DFT results

Cu(NH₂OH)₃(H₂O)₃²⁺ (aq), octahedral, doublet, ligand bound by 1 O on N and 2 amine N, protonated at O on N ×2 and amine N; ligand, in any protonation state: hydroxylamine by ωB97M-V/SMD//B3LYP-D4 with 12 explicit outer waters → total intrinsic atomic orbital charge on the outer waters 0.31 e
aqueous [Pd(CH2N5)(OH)(H2O)2], square planar, singlet, ligand bound by 1 ring N; ligand, in any protonation state: 5-aminotetrazolate by ωB97M-V/SMD//B3LYP-D4 with 12 explicit outer waters → total intrinsic atomic orbital charge on the outer waters -0.12 e
AsO₂(HPO₄)(OH)²⁻ ion in water solution, tetrahedral, singlet, ligand bound by 1 phosphoryl O, protonated at phosphoryl O; ligand, in any protonation state: phosphate by ωB97M-V/SMD//B3LYP-D4 with 12 explicit outer waters → total intrinsic atomic orbital charge on the outer waters -0.53 e
TiCl₂(OH)₂(H₂O)₂⁻ (aq), S = 1/2 state in an octahedral environment by ωB97M-V/SMD//B3LYP-D4 with 12 explicit outer waters → total intrinsic atomic orbital charge on the outer waters -0.15 e